PBEsol run on Cu2AlBSe4 [Ama2] finished: cell volume per atom = 19.0 Å3/atom
HSE06 run on HgCd5O6 [No. 12], -0.8% (001) biaxial strain (remark: doubtful) finished: calculated band gap E_g = 0.26 eV
r2SCAN run on Ag2LaO4 [No. 88], +0.75% (001) biaxial strain finished: ε_⊥ (normal to the (001) plane) = -0.582 %
GAM run on Ge2MoTe4 [No. 12] finished: cell volume per atom = 33.1 Å3/atom
vdW-DF2 run on Mn2BaGe2 [No. 139], NSP calculation finished: near-Fermi-level density of states (DOS, window half-width ≈ 0.4 eV) = 1.711 states/eV per atom, energy difference ΔE with respect to the ferromagnetically initialised state = 467.4 meV per Mn atom
SevenNet-l3i5 (machine-learned potential) run on GaZr4SiC2 [No. 187] (remark: without LO-TO splitting) finished: maximum zone-center phonon frequency (no LO-TO splitting) = 496 cm^-1
r2SCAN run on K2TlPO4 [Imm2] finished: optical absorption threshold at 10 per micron = 4.618 eV, power reflection coefficient at 589 nm = 8.350 %, refractive index at 589 nm = 1.813, optical constant k at λ = 589 nm = 0.000, refractive index at 193 nm = 1.869, optical constant k at λ = 193 nm = 0.895
MACE-MPA-0 (machine-learned potential) run on NiRu5W2 [No. 38] (remark: without LO-TO splitting) finished: maximum zone-center phonon frequency (no LO-TO splitting) = 207 cm^-1